Simulation summary

BaMgGaSn$_2$ (space group No. 119)
functional: SevenNet-0 (machine-learned potential)
K$_0$: 33 GPa

SrCaIr$_2$Fe$_2$Sn$_4$ (space group No. 21)
functional: optB86b-vdW
remark: not the ground state
magnetization M: 0.45 μB/atom